DFT results

| formula | space group | case | expt. | functional | remark | result |
|---|---|---|---|---|---|---|
| Al3Co | - | film with its surfaces parallel to the (111) planes, roughly 11 Å in thickness, outermost Al sites occupied by In | - | LDA | doubtful | near-Fermi-level density of states (DOS, window half-width ≈ 0.2 eV) 0.470 states/eV per atom |
| In6As5P | Cm, no. 8 | - | - | MS2 | doubtful: it includes the strain energy of another functional's geometry | E_form -0.21 eV per atom |
| zinc-blende CdSe | F-43m | (110) surface, 4.3 Å film | - | LDA | doubtful: it includes the strain energy of another functional's geometry | surface energy 0.38 J m⁻² |
| RbInTe2 | I4/mcm | (101) surface, 11.3 Å film | - | HSE06@PBE | - | calculated lowest direct bandgap 2.213 eV |
| PbSi3CGe3 | Cm, no. 8 | (010) surface, film 3.8 angstroms in thickness | - | PBEsol | - | surface energy 0.85 J m⁻² |
| Sc6AlIn3N10 | Amm2, no. 38 | - | - | r2SCAN | - | electron effective mass m* 0.33 mₑ |
| nickel | Fm-3m, no. 225 | neutral point defect N_i, 27-atom host supercell | - | PBE | doubtful | total magnetic moment per cell 14.19 μ_B |
| BaCaF4 | R-3m | - | - | GLLB-SC | - | calculated band gap 12.25 eV |
| In2NP | P3m1 | (11-20) surface, 7.8 Å film | - | MACE-MPA-0+D3(BJ) (machine-learned potential) | - | surface energy 0.72 J m⁻² |
| K2AgAs | Cmcm, no. 63 | point defect Sr_K, 1 in every 16 substituted | - | PBE | - | unit cell dimension a 10.10 Å; lattice parameter b 7.970 Å; c-axis length 6.113 Å; avg. dopant–NN distance (15 neighbors) 3.757 Å; ΔV_atom/V_atom -0.429 % |
| MgZnO2 | Cmmm | (010) surface, 11.6 Å film | - | MACE-MPA-0 (machine-learned potential) | - | surface energy 2.91 J m⁻² |
| TaTiO4 | Cmmm, no. 65 | (010) surface, film 10.2 angstroms in thickness | - | PBE | - | work function Φ 4.21 eV |
| MgCd2Zn3O6 | - | (10-10) film, about 10 Å thick ({11-20} on the underlying hexagonal axes) | - | LDA | - | electron affinity 5.14 eV |
| B4N3P | R-3m, no. 166 | ultrathin sheet, 3-layer stack | - | r2SCAN+D3(BJ) | - | avg. NN distance rNN 1.509 Å; thickness d from the bottommost to the topmost atom 9.019 Å; mean interlayer d-spacing 3.908 Å |
| antimony selenoiodide | Pnma, no. 62 | - | optical gap = 1.63 eV (optical absorption) | PBE+D3(BJ) | - | calculated widest DOS gap near the Fermi level EF 1.311 eV; calculated HOMO-LUMO gap 1.311 eV |
| gallium nitride | - | ultrathin sheet | - | PBE | - | electron affinity 3.12 eV |
| Sn3PbSe3S | P4/mmm, no. 123 | - | - | r2SCAN+SOC | doubtful: the cell and its end members may not have kept one structure | excess enthalpy over a mechanical mixture of Pm-3m Sn3PbSe4 and Pm-3m Sn3PbS4 8.041 meV/atom |
| rock-salt PbSe | Fm-3m | (110) surface, 8.8 Å film | - | WC | doubtful: it includes the strain energy of another functional's geometry | surface energy 0.35 J m⁻² |
| ZrV2W3Si3 | Amm2, no. 38 | - | - | r2SCAN | - | calculated band gap 0.00 eV |
| TiPtSi2 | Pmn21 | - | - | PET-MAD-S 1.6 (machine-learned potential) | - | K0 157 GPa |
| niobium phosphide | I4_1md, no. 109 | point defect Sn_P, 1 in every 18 substituted | - | r2SCAN | doubtful: it includes the strain energy of another functional's geometry | substitution energy E_sub 3.45 eV |
| germanium diiodide | - | ultrathin sheet | - | HSEsol | - | calculated widest DOS gap near the Fermi level EF 2.751 eV; calculated HOMO-LUMO gap 2.751 eV |
| YFe4Al8 | I4/mmm | - | - | PBEsol | - | near-Fermi-level density of states (DOS, window half-width ≈ 0.4 eV) 0.572 states/eV per atom; spin polarization near EF -27.43 %; max. atomic spin moment ms 1.389 μ_B |
| InAlSb2 | R3m, no. 160 | neutral point defect V_Sb (next to 3 Al and 1 In), supercell size: 28 atoms, reference: pure elements | - | SevenNet-l3i5 (machine-learned potential) | - | defect formation enthalpy ΔHf 1.85 eV |